First-principles data

With HSE06, we obtain for PbIrNb (F-43m, No. 216) (cell parameters taken from NbIrSn) a computed bandgap energy of 1.44 eV.
Calculations on ε-molybdic oxide (uniaxially strained by +1.5% along [001]) with HSE06 yield a computed bandgap energy of 3.26 eV. In the lab, unstrained MoO3 (α) shows a band gap of 3.0 eV (approximate, reported values vary from 2.7 to 3.2 eV).
With rev-vdW-DF2+U, we obtain for Be3Hg2ZnTe6 (P3m1) a computed bandgap energy of 0.25 eV.
With HSE06, we obtain for ZrLiRbF₆ (P312, No. 149) a computed bandgap energy of 9.38 eV.
Calculations on PtHfGe₂ (P4/nmm, No. 129) with WC yield a computed bandgap energy of 0.00 eV.
With BLYP, we obtain for CsSr₂NaCl₆ (R3, No. 146) a computed bandgap energy of 5.06 eV.
With optB86b-vdW, we obtain for AlZn₂YSi (Imm2, No. 44) a computed bandgap energy of 0.00 eV.
Calculations on CaScCuTe3 (P21/m) (on the lattice of SrScCuTe3) with HISS+SOC yield a computed bandgap energy of 1.13 eV.
Calculations on Cd₂Mg₂Te₃S (Pm, No. 6) with RS-DDH yield a computed bandgap energy of 2.58 eV.
Calculations on AlBNP (Pmc21) with WC yield a computed bandgap energy of 0.78 eV.
With r2SCAN+rVV10, we obtain for AgFr₂AsCl₆ (Fm-3m, No. 225) a computed bandgap energy of 1.46 eV.
With r2SCAN+SOC, we obtain for Bi₃PdZr₂ (P-4m2, No. 115) (cell parameters taken from Zr₂PdSb₃) a computed bandgap energy of 0.00 eV.
Calculations on Cu2GaScTe4 (I-4) (on the lattice of Cu2GaAlTe4) with evGW@r2SCAN yield a computed bandgap energy of 1.58 eV.
With HSE06, we obtain for ZnCuMg (I4mm, No. 107) a computed bandgap energy of 0.00 eV.
Calculations on NiGe (nickel monogermanide) (Pmmn, No. 59) (cell parameters taken from NiSi) with HSE06 yield a computed bandgap energy of 0.00 eV.
Calculations on Al₂GaP₃ (P3m1, No. 156) (biaxially strained by -3.6% in the (0001) plane) with r2SCAN yield a computed bandgap energy of 1.44 eV.
With r2SCANh, we obtain for zinc-blende aluminium phosphide (biaxially strained by +1% in the (110) plane) a computed bandgap energy of 2.33 eV. Experimentally, unstrained AlP (zincblende, F-43m) has a band gap of 2.45 eV (298 K, indirect).
Calculations on MgLi2SiTe4 (I-42m) (+2% uniaxial strain along [100]) with r2SCAN0 yield a computed bandgap energy of 3.08 eV.
Calculations on Mg₃BN₃ (magnesium boronitride) (P4/mmm, No. 123) (pressure: 15 GPa) with LDA yield a computed bandgap energy of 0.16 eV.
Calculations on 2H-aluminium nitride (biaxially strained by -0.8% in the (11-20) plane) with r2SCAN yield a computed bandgap energy of 5.00 eV. Experimentally, unstrained AlN (adamantine, P63mc) has a band gap of 6.2 eV (300 K).
With PBEsol, we obtain for In₂Mg₂O₅ (R3m, No. 160) (+3% [0001] uniaxial strain, lateral dimensions fixed) a computed bandgap energy of 1.38 eV.
Calculations on wurtzite beryllia (P6₃mc, No. 186) (uniaxially strained by +1% along [11-20]) with HSE06 yield a computed bandgap energy of 9.44 eV. As measured, unstrained BeO (P63mc) has a band gap of 10.6 eV.
With MVS, we obtain for Na2ZrO3 (Cmmm) a computed bandgap energy of 3.91 eV.
Calculations on ZrSc₂N₃ (Immm, No. 71) (-1.5% [010] uniaxial strain, lateral dimensions fixed) with HSE06 yield a computed bandgap energy of 0.00 eV.
Calculations on RhLi₂CsCl₆ (R-3, No. 148) (pressure: 6 GPa) with r2SCAN yield a computed bandgap energy of 2.35 eV.
With HISS, we obtain for SnBa₄SiSe₈ (Pm, No. 6) a computed bandgap energy of 2.89 eV.
Calculations on Cu₂BeGeTe₄ (I-4, No. 82) with HSE06 yield a computed bandgap energy of 0.81 eV.
With r2SCAN0, we obtain for CdCa₄SrSe₆ (C2/m, No. 12) a computed bandgap energy of 3.95 eV.
Calculations on CsCl-type CoSi (Pm-3m) (+0.5% uniaxial strain along [001]) with HSE12s yield a computed bandgap energy of 0.00 eV.
With optB86b-vdW, we obtain for Al₄PAsSb₂ (R3m, No. 160) ([1-100]–[11-20] shear strain: +2.4%) a computed bandgap energy of 0.35 eV.
Calculations on KRbBr₂ (Fm-3m, No. 225) (cell parameters taken from RbKCl₂) with HSE06 yield a computed bandgap energy of 5.70 eV.
Calculations on Zn₃Ga₄Ba (P4/mmm, No. 123) with HSE06 yield a computed bandgap energy of 0.00 eV.